First-principles data

formula & symmetry & system & method & remark & maximum zone-center phonon frequency (no LO-TO splitting) [1/cm] \\
\hline
Ni$_{4}$PdCo$_{3}$ & #25 & - & EAM (force field) & without LO-TO splitting & 303 \\
Pd2AgSn & P4/mmm & - & MACE-MPA-0 (machine-learned potential) & without LO-TO splitting & 172 \\
Ga$_{3}$Sb$_{4}$BN$_{8}$ & #156 & - & PET-OMat-S (machine-learned potential) & without LO-TO splitting & 936 \\
C$_{6}$H$_{8}$F$_{4}$Hg$_{2}$N$_{2}$ & #2 & - & r2SCAN+D4 & without LO-TO splitting & 3217 \\
TiSe5 & Cmcm & - & rev-vdW-DF2 & without LO-TO splitting & 335 \\
Co$_{2}$Nb$_{5}$ & #139 & - & MACE-MPA-0 (machine-learned potential) & without LO-TO splitting & 237 \\
NiHf$_{6}$As$_{2}$ & #189 & - & SevenNet-l3i5 (machine-learned potential) & without LO-TO splitting & 221 \\
SnMg$_{6}$O$_{8}$ & #225 & - & MACE-MPA-0 (machine-learned potential) & without LO-TO splitting & 615 \\
Ta2NbSe4 & Pm & - & PET-MAD-S 1.6 (machine-learned potential) & without LO-TO splitting & 289 \\
Pd$_{5}$VAs & #123 & - & PET-OMat-S (machine-learned potential) & without LO-TO splitting & 244 \\
C$_{7}$H$_{7}$IO$_{4}$ & #2 & - & rVV10 & without LO-TO splitting & 3462 \\
AuTa$_{4}$ & #69 & - & EAM (force field) & doubtful: it relaxed to a cell whose proportions differ from the given one's by over 8%; without LO-TO splitting & 162 \\
PtNb$_{5}$ & #12 & - & r2SCAN meta-GGA & without LO-TO splitting & 244 \\
ZnMg$_{5}$STe$_{5}$ & #156 & - & PET-OMat-S+D3(BJ) (machine-learned potential) & without LO-TO splitting & 374 \\
Li5RuO4 & C2/m & - & MACE-MPA-0 (machine-learned potential) & without LO-TO splitting & 601 \\
YbRbSe$_{2}$ & #194 & - & DFT (PBEsol) & without LO-TO splitting & 196 \\
GaNi$_{2}$RhSc$_{4}$ & #166 & - & MACE-MPA-0 (machine-learned potential) & without LO-TO splitting & 221 \\
Lu$_{2}$Ba$_{3}$O$_{6}$ & #139 & - & MACE-MPA-0 (machine-learned potential) & without LO-TO splitting & 537 \\
Ti$_{2}$N$_{2}$S & #36 & -1% uniaxial strain parallel to [001] & DFT (PBEsol) & without LO-TO splitting & 775 \\
Cr$_{3}$Fe$_{2}$O$_{12}$ & #14 & fixed Fe$_{2}$Se$_{3}$O$_{12}$ cell & r2SCAN meta-GGA & without LO-TO splitting & 1030 \\
Al$_{4}$InP$_{4}$N & #44 & - & GFN1-xTB (tight binding) & without LO-TO splitting & 414 \\
Hf4ZrS5Se5 & P3m1 & - & SevenNet-0+D3(BJ) (machine-learned potential) & without LO-TO splitting & 328 \\
C7H3IN4 & P21 & at 4.5 GPa & r2SCAN+D3(BJ) & without LO-TO splitting & 3252 \\
Nb7W6O30 & P3 & - & DFT (PBEsol) & without LO-TO splitting & 961 \\
Pd$_{4}$W & #87 & - & SevenNet-l3i5 (machine-learned potential) & without LO-TO splitting & 192 \\
C28H20F4N6 & P21/m & at 3 GPa & r2SCAN+D3(BJ) & doubtful: the cell isn't fully relaxed; without LO-TO splitting & 3495 \\
Sn$_{3}$AuPd$_{5}$ & #193 & - & PET-OMAD-S (machine-learned potential) & without LO-TO splitting & 217 \\
Al$_{5}$AgNi$_{2}$ & #3 & - & EAM (force field) & without LO-TO splitting & 315 \\
Pt$_{3}$ZrSr$_{2}$Sb$_{4}$ & #115 & - & r2SCAN meta-GGA & without LO-TO splitting & 218 \\
ZnHgSSe & P3m1 & -4.5% biaxial strain in the (10-10) plane, other dimensions held & r2SCAN meta-GGA & without LO-TO splitting & 345 \\
CaGeCl$_{4}$ & #12 & - & rev-vdW-DF2 & without LO-TO splitting & 260 \\
LuTi2Ir2 & I4/mmm & - & PET-OMat-S (machine-learned potential) & without LO-TO splitting & 306 \\